DFT results

LiBe2AlS4 in Pmn2_1, #31 by DFT (PBE) => ρ 2.20 g/cm^3, ΔE vs. competing phases 44 meV atom⁻¹, atomisation energy per atom 4.23 eV atom⁻¹
SnP2Se6 in R3, #146 by optB86b-vdW => ρ 4.69 g/cm^3, ΔE vs. competing phases 4 meV atom⁻¹